First-principles data

compound; system; functional; remark; solute contribution to the specific grain boundary resistance [fΩ m²]; AR [fΩ m²]; mean electron reflection probability [%]; Landauer conductance per unit cross-sectional area [×10¹⁵ S/m²]
S segregated to the Σ17 (530)[001] symmetrical tilt grain boundary in body-centered cubic Mo; at interstitial sites, 1.15 atoms nm⁻² of solute; PBEsol + Landauer transport; "the same calculation in r2SCAN missed its lab check on pure metals' clean boundaries; may not be converged"; -0.006; 0.804; 49.9; 0.6199
Si at the Σ7 (21-30)[0001] STGB in hcp Ru; substitutional solute on the Ru site, 3.28 atoms nm⁻²; LAK + Landauer transport; "the same calculation in r2SCAN missed its lab check on pure metals' clean boundaries; the solute changed the boundary's structure; may not be converged"; 0.239; 0.817; 54.5; 0.6668
P impurity in a Σ5(001) twist boundary of FCC Ir; substitutional solute on the Ir site, 1.35 atoms nm⁻²; r2SCAN + Landauer transport; "this method missed its lab check on pure metals' clean boundaries; may not be converged"; 0.076; 0.680; 58.0; 0.8522
P substituting for Al at the (112)[1-10] symmetric tilt grain boundary in θ-CuAl2; boundary loaded with 1.21 solute atoms per nm²; PBEsol + Landauer transport; "the same calculation in r2SCAN missed its lab check on pure metals' clean boundaries; may include another fault beside the boundary; a lower structure may exist; may not be converged"; 0.098; 0.614; 38.7; 0.6300
P substituting for Co at the Σ11 (113)[1-10] symmetric tilt grain boundary in fluorite CoSi2; 1.07 solute atoms per nm²; LAK + Landauer transport; "the same calculation in r2SCAN missed its lab check on pure metals' clean boundaries; may not be converged"; -0.080; 1.98; 61.1; 0.3089
H at the Σ9 (221)[1-10] symmetric tilt grain boundary in fcc Rh; at interstitial sites, 4.62 atoms nm⁻² of solute; r2SCAN + Landauer transport; "this method missed its lab check on pure metals' clean boundaries; may not be converged"; 0.004; 0.408; 48.0; 1.175
Σ9 (221) symmetric tilt grain boundary about the [1-10] axis in CsCl-type RuAl with S in place of Al; boundary loaded with 3.75 solute atoms per nm²; r2SCAN + Landauer transport; "this method missed its lab check on pure metals' clean boundaries; the solute changed the boundary's structure; may not be converged"; 0.378; 1.23; 62.9; 0.5117
interstitial F solute at the symmetric Σ5 (210) grain boundary with tilt axis [001] in CsCl-structure NiAl; boundary loaded with 5.45 solute atoms per nm²; LAK + Landauer transport; "the same calculation in r2SCAN missed its lab check on pure metals' clean boundaries; the solute changed the boundary's structure; may not be converged"; 0.961; 1.81; 64.8; 0.3574
NiSi (MnP-type) (110) twin GB with H interstitials; boundary loaded with 1.47 solute atoms per nm²; r2SCAN + Landauer transport; this method missed its lab check on pure metals' clean boundaries; 0.010; 1.18; 41.6; 0.3536
C at the [1-10]-tilt Σ11 (113) symmetric grain boundary in fcc Cu; at interstitial sites, 3.14 atoms nm⁻² of solute; LAK + Landauer transport; the same calculation in r2SCAN missed its lab check on pure metals' clean boundaries; 0.396; 0.463; 34.3; 0.7424
interstitial B at the (112)[1-10] symmetric tilt grain boundary in C11b MoSi2; 1.22 solute atoms per nm²; r2SCAN + Landauer transport; "this method missed its lab check on pure metals' clean boundaries; may not be converged; sensitive to the cell, as the crystal has few channels"; -0.9; 13.9; 64.4; 0.04628
Si at the Σ3 (112)[1-10] symmetric tilt grain boundary in fcc Al; substituting for Al, 5.12 solute atoms per nm²; LAK + Landauer transport; "the same calculation in r2SCAN missed its lab check on pure metals' clean boundaries; the solute changed the boundary's structure; may not be converged"; -0.001; 0.350; 32.7; 0.9338